Calculated properties

formula  case  functional  remark  result
conversion of [Hf(H3SiO4)(OH)3(H2O)2] to [Hf(H3SiO4)2(OH)2(H2O)2] in water with uptake of H4SiO4 and release of H2O  ligand, in any protonation state: silicate  ωB97M-V/SMD//B3LYP-D4 with no outer waters  not checked against measurements, and ωB97M-V/SMD's mean absolute error on binding constants is 8.1 log units  common logarithm of the reaction equilibrium constant at 25 °C 4.7; ΔrG° at 25 °C -27.1 kJ mol⁻¹
formation of [TiO(C2H2O3)(OH)2]²⁻ and 2 H2O from [TiO(OH)4]²⁻ and C2H4O3 in aqueous solution  ligand, in any protonation state: glycolate  PBE0-D3(BJ)/SMD//B3LYP-D4 with no outer waters  not checked against measurements, and ωB97M-V/SMD's mean absolute error on binding constants is 8.1 log units  common logarithm of the reaction equilibrium constant at 25 °C 16.4
formation of [Ge(C4H3O6)(OH)3]²⁻ and 3 H2O from [Ge(OH)6]²⁻ and C4H6O6 in aqueous solution  ligand, in any protonation state: L-tartrate  ωB97M-V/SMD//B3LYP-D4 with 12 explicit outer waters plus a DLPNO-CCSD(T) correction found without them  not checked against measurements, and ωB97M-V/SMD's mean absolute error on binding constants is 1.8 log units  common logarithm of the reaction equilibrium constant at 25 °C 21.1
conversion of [Si(OH)4] to [Si(C2H2O3)(OH)2(H2O)] in water with uptake of C2H4O3 and release of H2O  ligand, in any protonation state: glycolate  PBE0-D3(BJ)/SMD//B3LYP-D4 with no outer waters  not checked against measurements, and ωB97M-V/SMD's mean absolute error on binding constants is 8.1 log units  common logarithm of the reaction equilibrium constant at 25 °C -4.7
solution-phase exchange [MoO3(C2H3O2)(H2O)]⁻ + C2H4O2 ⇄ [MoO3(C2H3O2)(C2H4O2)]⁻ + H2O (solvent: water)  ligand, in any protonation state: acetate  PBE0-D3(BJ)/SMD//B3LYP-D4 with 12 explicit outer waters  not checked against measurements, and ωB97M-V/SMD's mean absolute error on binding constants is 1.8 log units  common logarithm of the reaction equilibrium constant at 25 °C -0.4
the aqueous equilibrium [NbO(OH)3(H2O)2] + NO3⁻ + H⁺ ⇌ [NbO(NO3)(OH)2(H2O)2] + H2O  ligand, in any protonation state: nitrate  ωB97M-V/SMD//B3LYP-D4 with 12 explicit outer waters  not checked against measurements, and ωB97M-V/SMD's mean absolute error on binding constants is 1.8 log units  common logarithm of the reaction equilibrium constant at 25 °C 2.3; ΔrG° at 25 °C -13.1 kJ mol⁻¹
the aqueous equilibrium [Ti(H3SiO4)(OH)(H2O)4]²⁺ + H4SiO4 ⇌ [Ti(H3SiO4)2(H2O)4]²⁺ + H2O  ligand, in any protonation state: silicate  ωB97M-V/C-PCM//B3LYP-D4 with no outer waters  not checked against measurements, and ωB97M-V/SMD's mean absolute error on binding constants is 8.1 log units  common logarithm of the reaction equilibrium constant at 25 °C 0.3
aqueous speciation reaction [ZrCl(OH)3(H2O)2] + Cl⁻ + H⁺ = [ZrCl2(OH)2(H2O)2] + H2O  -  r2SCAN-D4/SMD//B3LYP-D4 with no outer waters and a literature proton hydration energy  not checked against measurements, and ωB97M-V/SMD's mean absolute error on binding constants is 8.1 log units  common logarithm of the reaction equilibrium constant at 25 °C 8.3
aqueous ligand exchange reaction [WO4]²⁻ + H4SiO4 → [WO3(H2SiO4)]²⁻ + H2O  ligand, in any protonation state: silicate  r2SCAN-D4/SMD//B3LYP-D4 with no outer waters  not checked against measurements, and ωB97M-V/SMD's mean absolute error on binding constants is 8.1 log units  common logarithm of the reaction equilibrium constant at 25 °C -3.5
aqueous ligand exchange reaction [TiO(OH)4]²⁻ + C4H6O6 → [Ti(C4H3O6)(OH)3(H2O)]²⁻ + H2O  ligand, in any protonation state: L-tartrate  r2SCAN-D4/SMD//B3LYP-D4 with 12 explicit outer waters  not checked against measurements, and ωB97M-V/SMD's mean absolute error on binding constants is 1.8 log units  common logarithm of the reaction equilibrium constant at 25 °C 18.4
conversion of [MoO2(C3H3O4)(OH)(H2O)] to [MoO2(C3H3O4)2(H2O)] in water with uptake of C3H4O4 and release of H2O  ligand, in any protonation state: malonate  ωB97M-V/SMD//B3LYP-D4 with 12 explicit outer waters  not checked against measurements, and ωB97M-V/SMD's mean absolute error on binding constants is 1.8 log units; a species often fell apart among outer waters  common logarithm of the reaction equilibrium constant at 25 °C 1.0; ΔrG° at 25 °C -5.9 kJ mol⁻¹
conversion of [Hf(OH)4(H2O)2] to [Hf(NH3)(OH)4(H2O)] in water with uptake of NH3 and release of H2O  -  r2SCAN-D4/SMD//B3LYP-D4 with no outer waters  not checked against measurements, and ωB97M-V/SMD's mean absolute error on binding constants is 8.1 log units  common logarithm of the reaction equilibrium constant at 25 °C 2.7
aqueous equilibrium [MoO3(OH)]⁻ + C9H7NO ⇌ [MoO3(C9H6NO)(H2O)]⁻  ligand, in any protonation state: 8-hydroxyquinolinate  r2SCAN-D4/SMD//B3LYP-D4 with 12 explicit outer waters  not checked against measurements, and ωB97M-V/SMD's mean absolute error on binding constants is 1.8 log units  common logarithm of the reaction equilibrium constant at 25 °C 5.1
[TiOCl3(OH)]2- + Cl- + H+ = [TiOCl4]2- + H2O (aqueous)  -  ωB97M-V/SMD//B3LYP-D4 with no outer waters and a literature proton hydration energy  not checked against measurements, and ωB97M-V/SMD's mean absolute error on binding constants is 8.1 log units  common logarithm of the reaction equilibrium constant at 25 °C 7.2; ΔrG° at 25 °C -41.2 kJ mol⁻¹
the aqueous equilibrium [VO2(H2O)4]⁺ + H2O2 ⇌ [VO(O2)(H2O)4]⁺ + H2O  ligand, in any protonation state: peroxide  ωB97M-V/C-PCM//B3LYP-D4 with no outer waters  not checked against measurements, and ωB97M-V/SMD's mean absolute error on binding constants is 8.1 log units  common logarithm of the reaction equilibrium constant at 25 °C 6.7
conversion of [Sb(OH)3] to [Sb(C2O4)(OH)(H2O)] in water with uptake of C2H2O4 and release of H2O  ligand, in any protonation state: oxalate  LC-ωPBE-D3(BJ)/SMD//B3LYP-D4 with no outer waters  not checked against measurements, and ωB97M-V/SMD's mean absolute error on binding constants is 8.1 log units  common logarithm of the reaction equilibrium constant at 25 °C 5.3
conversion of [WO2(H3SiO4)(OH)(H2O)2] to [WO2(H3SiO4)2(H2O)2] in water with uptake of H4SiO4 and release of H2O  ligand, in any protonation state: silicate  r2SCAN-D4/SMD//B3LYP-D4 with no outer waters  not checked against measurements, and ωB97M-V/SMD's mean absolute error on binding constants is 8.1 log units  common logarithm of the reaction equilibrium constant at 25 °C 0.2
aqueous equilibrium [CrO3Cl]⁻ + Cl⁻ + H⁺ ⇌ [CrO2Cl2(OH)]⁻  -  ωB97M-V/SMD//B3LYP-D4 with no outer waters and a literature proton hydration energy  not checked against measurements, and ωB97M-V/SMD's mean absolute error on binding constants is 8.1 log units  common logarithm of the reaction equilibrium constant at 25 °C -10.2; ΔrG° at 25 °C 58.0 kJ mol⁻¹
aqueous speciation reaction [AsCl(OH)2] + Cl⁻ + H⁺ = [AsCl2(OH)] + H2O  -  DLPNO-CCSD(T)/CBS//B3LYP-D4 plus ωB97M-V/SMD solvation with no outer waters and a literature proton hydration energy  not checked against measurements, and ωB97M-V/SMD's mean absolute error on binding constants is 8.1 log units  common logarithm of the reaction equilibrium constant at 25 °C 5.0
conversion of [MoO2(OH)2(H2O)] to [MoO2(C3H5O3)(OH)(H2O)] in water with uptake of C3H6O3 and release of H2O  ligand, in any protonation state: L-lactate  ωB97M-V/SMD//B3LYP-D4 with 12 explicit outer waters plus a DLPNO-CCSD(T) correction found without them  not checked against measurements, and ωB97M-V/SMD's mean absolute error on binding constants is 1.8 log units  common logarithm of the reaction equilibrium constant at 25 °C 7.0
ligand substitution in aqueous medium ([Zr(OH)4(H2O)2] + C2H5NO2 ⇄ [Zr(C2H4NO2)(OH)3(H2O)] + 2 H2O)  ligand, in any protonation state: acetohydroxamate  ωB97M-V/SMD//B3LYP-D4 with no outer waters  not checked against measurements, and ωB97M-V/SMD's mean absolute error on binding constants is 8.1 log units  common logarithm of the reaction equilibrium constant at 25 °C 9.4; ΔrG° at 25 °C -53.9 kJ mol⁻¹
solution-phase exchange [SiO(OH)3]⁻ + H4SiO4 ⇄ [Si(H2SiO4)(OH)3]⁻ + H2O (solvent: water)  ligand, in any protonation state: silicate  ωB97M-V/SMD//B3LYP-D4 with 12 explicit outer waters  not checked against measurements, and ωB97M-V/SMD's mean absolute error on binding constants is 1.8 log units  common logarithm of the reaction equilibrium constant at 25 °C 2.1; ΔrG° at 25 °C -12.2 kJ mol⁻¹
[TiO(H2O)5]²⁺ + C2H2O4 ⇌ [TiO(C2H2O4)(H2O)4]²⁺ + H2O in water  ligand, in any protonation state: oxalate  r2SCAN-D4/SMD//B3LYP-D4 with no outer waters  not checked against measurements, and ωB97M-V/SMD's mean absolute error on binding constants is 8.1 log units  common logarithm of the reaction equilibrium constant at 25 °C -4.0
ligand substitution in aqueous medium ([TaO(OH)3(H2O)2] + C5H2F6O2 ⇄ [Ta(C5HF6O2)(OH)4] + 2 H2O)  ligand, in any protonation state: hexafluoroacetylacetonate  ωB97M-V/SMD//B3LYP-D4 with 12 explicit outer waters  not checked against measurements, and ωB97M-V/SMD's mean absolute error on binding constants is 1.8 log units  common logarithm of the reaction equilibrium constant at 25 °C 7.8; ΔrG° at 25 °C -44.3 kJ mol⁻¹
the aqueous equilibrium [Ge(H2PO4)(OH)3(H2O)] + H3PO4 ⇌ [Ge(H2PO4)2(OH)2(H2O)] + H2O  ligand, in any protonation state: phosphate  PBE0-D3(BJ)/SMD//B3LYP-D4 with 12 explicit outer waters  not checked against measurements, and ωB97M-V/SMD's mean absolute error on binding constants is 1.8 log units; a species may have a lower form  common logarithm of the reaction equilibrium constant at 25 °C 3.0
conversion of [Hf(OH)4(H2O)2] to [Hf(C2H3O2)(OH)3(H2O)2] in water with uptake of C2H4O2 and release of H2O  ligand, in any protonation state: acetate  PBE0-D3(BJ)/SMD//B3LYP-D4 with no outer waters  not checked against measurements, and ωB97M-V/SMD's mean absolute error on binding constants is 8.1 log units  common logarithm of the reaction equilibrium constant at 25 °C 6.0
ligand substitution in aqueous medium ([Ti(OH)4(H2O)2] + NH2OH ⇄ [Ti(NH2O)(OH)3(H2O)] + 2 H2O)  ligand, in any protonation state: hydroxylamine  ωB97M-V/SMD//B3LYP-D4 with 12 explicit outer waters  not checked against measurements, and ωB97M-V/SMD's mean absolute error on binding constants is 1.8 log units  common logarithm of the reaction equilibrium constant at 25 °C 5.9; ΔrG° at 25 °C -33.7 kJ mol⁻¹
conversion of [MoF(OH)3(H2O)2] to [MoF2(OH)2(H2O)2] in water with uptake of HF and release of H2O  -  ωB97M-V/C-PCM//B3LYP-D4 with no outer waters  not checked against measurements, and ωB97M-V/SMD's mean absolute error on binding constants is 8.1 log units  common logarithm of the reaction equilibrium constant at 25 °C 7.4
H⁺-consuming complexation of aqueous [Ta(SO4)(OH)3(H2O)2] by HSO4⁻ yielding [Ta(SO4)2(OH)(H2O)3] and H2O  ligand, in any protonation state: sulfate  ωB97M-V/SMD//B3LYP-D4 with 12 explicit outer waters  not checked against measurements, and ωB97M-V/SMD's mean absolute error on binding constants is 1.8 log units  common logarithm of the reaction equilibrium constant at 25 °C -3.1; ΔrG° at 25 °C 17.5 kJ mol⁻¹
the aqueous equilibrium [Zr(OH)4(H2O)2] + C3H6O3 ⇌ [Zr(C3H4O3)(OH)2(H2O)3] + H2O  ligand, in any protonation state: L-lactate  r2SCAN-D4/SMD//B3LYP-D4 with no outer waters  not checked against measurements, and ωB97M-V/SMD's mean absolute error on binding constants is 8.1 log units  common logarithm of the reaction equilibrium constant at 25 °C 5.8
the aqueous equilibrium [Zr(OH)4(H2O)2] + H2O2 ⇌ [Zr(O2)(OH)2(H2O)2] + 2 H2O  ligand, in any protonation state: peroxide  r2SCAN-D4/SMD//B3LYP-D4 with 12 explicit outer waters  not checked against measurements, and ωB97M-V/SMD's mean absolute error on binding constants is 1.8 log units  common logarithm of the reaction equilibrium constant at 25 °C 1.8
H⁺-consuming complexation of aqueous [TaO(OH)3(H2O)2] by C2F3O2⁻ yielding [Ta(C2F3O2)(OH)4(H2O)] and H2O  ligand, in any protonation state: trifluoroacetate  ωB97M-V/SMD//B3LYP-D4 with 12 explicit outer waters plus a DLPNO-CCSD(T) correction found without them  not checked against measurements, and ωB97M-V/SMD's mean absolute error on binding constants is 1.8 log units  common logarithm of the reaction equilibrium constant at 25 °C 0.1